Crystal; Theory; Length of the first reactant's niobium–oxygen bond undergoing reaction [Å]; Nb–O Mayer bond order in the first reactant (reacting bond); Hirshfeld stockholder charge of the first reactant's niobium atom [e]; r(H-Cl) for the reacting bond of reactant 2 [Å]; Mayer bond order of the reacting H-Cl bond in the second reactant
the gas-phase protolysis Nb(CH3O)5 + HCl → Nb(CH3O)4Cl + CH3OH; ωB97X-D3(BJ); 1.90; 0.96; 1.00; 1.28; 0.99